RhPb2 (Cmce) | r2SCAN meta-GGA | near-Fermi-level density of states (DOS, window half-width ≈ 0.4 eV): 0.471 states/eV per atom
Nb2Ir3Ru3 (P-3m1), 2 + 2 superlattice | HSE06 hybrid DFT | near-Fermi-level density of states (DOS, window half-width ≈ 0.4 eV): 0.676 states/eV per atom
ordered SnBiTe₁.₅Se₁.₅ (Pm, #6), 1/1 SL | DFT-LDA | near-Fermi-level density of states (DOS, window half-width ≈ 0.4 eV): 0.416 states/eV per atom
Au₅Pt (P4/mmm, #123) | r2SCAN meta-GGA | near-Fermi-level density of states (DOS, window half-width ≈ 0.4 eV): 0.359 states/eV per atom